DFT results

Task: estimate the vdW-DF-cx result for Mn₂AsPSe₈ (P1̄) (remark: doubtful: it includes the strain energy of another functional's geometry).
Answer: ΔH_mix relative to MnAsSe₄ (C2/m) and MnPSe₄ (C2/m) 2.463 meV per atom

Task: estimate the GGA-PBEsol result for Ca2Zn3CdSe2Te4 (C2) (remark: doubtful).
Answer: harmonic mean of the directional hole effective masses 0.982 m₀

Task: estimate the r2SCAN+D3(BJ) result for AsP3O4F4 (P1) (remark: doubtful: it relaxed to a cell whose proportions differ from the given one's by over 8%).
Answer: theoretical band gap 4.2 eV

Task: estimate the rev-vdW-DF2 result for HfTiZnIn (P4mm) (biaxially strained by -1.2% in the (001) plane).
Answer: electronic density of states near the Fermi level (within about 0.2 eV) 0.972 states/eV per atom, average electron speed at the Fermi level 2.738 10⁵ m/s, energy difference ΔE with respect to the unstrained lattice 2.604 meV per atom and average in-plane stress (tensile positive) -1.904 GPa

Q: What does HSE12s give for LuIn₂Al (P4/mmm)?
A: The volume is 22 A^3/atom.

Q: What does PET-MAD-S 1.6 (machine-learned potential) give for MoRh₂Zn (P4/mmm)?
A: The volume is 14 A^3/atom.

Q: What does SevenNet-l3i5 (machine-learned potential) give for BaLa₂ZrO₆ (R3)?
A: The ΔE_f is -3.3 eV atom⁻¹.

Q: What does HSE12 give for Zn2CdS2Se (P3m1) (remark: doubtful)?
A: The theoretical minimum direct band gap is 1.478 eV.

Q: What does HISS give for RaPbSO₆ (P312)?
A: The theoretical band gap is 3.6 eV.

Q: What does HSE give for Sc₄TiO₈ (C2/m)?
A: The theoretical minimum direct band gap is 4.559 eV.

Task: estimate the r²SCAN result for Cs₃Ta₂NbO₉ (Cmmm).
Answer: effective mass of electrons 0.45 m₀

Task: estimate the GGA-PBEsol result for Mg2Cd3S2Se3 (R3m) (remark: without LO-TO splitting).
Answer: maximum zone-center phonon frequency (no LO-TO splitting) 354 1/cm